When the (1 0 0) surface plane of tetragonal GaScY [P4/nmm] (12.7 Å thick layer) is calculated with r²SCAN+D3(BJ)+SOC, the workfunction is 2.99 eV.

We ran rMS-RPBEl on the (110) surface of W2MoGe2Si4 [I4mm] (9.1 Å film) and found that its workfunction is 4.14 eV.

When the (1 0 1) surface plane of tetragonal IrNi5Zn4 [P4/mmm] (7.8 Å thick layer) is calculated with DFT (PBEsol), the workfunction is 4.42 eV.

We ran hybrid DFT (HSE06) on the (10-11) surface plane of rhombohedral Mo3N2 [R-3m] (4.9 Å thick layer) and found that its workfunction is 4.50 eV.

We ran DFT (LDA) on the (0 0 1) surface plane of monoclinic C2CrSc2 [C2/m] (22.0 Å thick layer) and found that its workfunction is 3.42 eV.

When the (1 0 1) surface plane of tetragonal Ag2In2Sn [P4/mbm] (9.1 Å thick layer) is calculated with PBEsol+D3(BJ), the workfunction is 4.06 eV.

When the (10-10) surface plane of trigonal Co8FeNi3 [P-31m] (7.4 Å thick layer) is calculated with DFT (PBEsol), the workfunction is 4.52 eV.

We ran DFT (LDA) on the (001) surface of ZrTiSb2 [P21] (11.0 Å film) and found that its workfunction is 4.12 eV.

When the (100) surface of PtAu [Cmmm] (6.9 Å film) is calculated with hybrid DFT (HSE06), the workfunction is 4.77 eV.

We ran DFT (PBEsol) on the (1 1 0) surface plane of tetragonal Ru5SnTi4 [P4/mmm] (8.7 Å thick layer) and found that its workfunction is 4.57 eV.

When the (110) surface of Sc3VRu4 [P4/mmm] (8.8 Å film) is calculated with hybrid DFT (HSE06), the workfunction is 4.12 eV.

When the (101) surface of V5MnFe4 [P4/mmm] (11.1 Å film) is calculated with DFT (PBEsol), the workfunction is 4.27 eV.

We ran DFT (r2SCAN) on the (10-10) surface plane of trigonal MoN2Ti [P-3m1] (9.8 Å thick layer) and found that its workfunction is 4.20 eV.

When the (10-10) surface plane of trigonal Cu2LiP2Y [P-3m1] (3.4 Å thick layer) is calculated with BEEF-vdW, the workfunction is 4.34 eV.

When the (0 0 1) surface plane of cubic InIr4Se8 [F-43m] (5.3 Å thick layer) is calculated with DFT (PBEsol), the workfunction is 4.50 eV.

When a (110)-oriented film of InLa (thickness ~14 Å, Cd replacing the outermost In atoms) is calculated with hybrid DFT (HSE06), the workfunction is 3.10 eV.

When a (110)-oriented film of CuTa2W (thickness ~9 Å, Rh replacing the outermost Cu atoms) is calculated with DFT (r2SCAN), the workfunction is 4.76 eV.

When the (1 1 0) surface plane of tetragonal NbTi [P4/mmm] (7.2 Å thick layer) is calculated with DFT (r2SCAN), the workfunction is 4.74 eV.

When the (1 0 0) surface plane of tetragonal Ag2Zr [I4/mmm] (7.0 Å thick layer) is calculated with r²SCAN+SOC, the workfunction is 3.72 eV.

We ran DFT (r2SCAN) on the (010) surface of La6SbTe3S2 [C2/m] (19.6 Å film) and found that its workfunction is 2.33 eV.

When the (010) surface of Sc5ZrSb6 [C2/m] (6.1 Å film) is calculated with hybrid DFT (HSE06), the workfunction is 3.96 eV.

We ran hybrid DFT (HSE06) on a free-standing 2D crystal of CuO4Sn3 (remark: doubtful) and found that its workfunction is 4.71 eV.

We ran hybrid DFT (HSE06) on the (101) surface of Sc2PdCu2 [P4/mbm] (12.3 Å film) and found that its workfunction is 3.17 eV.

When the (0 1 0) surface plane of monoclinic IrSi2Y2 [C2/m] (6.3 Å thick layer) is calculated with DFT (PBEsol), the workfunction is 3.81 eV.